First-principles data

Crystal, System, Functional, Remark, Transition level above valence band of amorphous In2O3 (+3/+1) [eV]
aluminum on the indium site with added hydrogen near the interface of a-HfO2 on a-In2O3, "a-In2O3 side of interface 1, d = 3.0 Å", TASK, one site in one model; the glass itself may hold the carrier; the same calculation in HSE06 missed its lab check, 0.50